Computed values

4H-SiC, point defect Fe_C, 4H polytype, C_k site, charge +1, 1 unpaired e⁻, off-site Fe (in effect an interstitial adjacent to a vacancy) by GGA-PBEsol (remark: from a small supercell, whose images affect the defect strongly) → d(Fe–C) for the nearest C atom among the neighbours of Fe and of its original site 2.17 Å, Fe–C bond-stretching force constant (closest C atom among the neighbours of Fe and of its original site) 4.4 eV/Å², iron–carbon separation (2nd closest C atom neighbouring Fe or its initial position) 2.21 Å, spring constant for stretching between iron and the 2nd closest carbon atom adjacent to it or to its initial position 3.1 eV/Å², d(Fe–C) for the 3rd closest C neighboring Fe or its starting site 2.28 Å, Fe–C stretching force constant for the 3rd nearest C among the neighbors of Fe and of its initial site 2.5 eV/Å²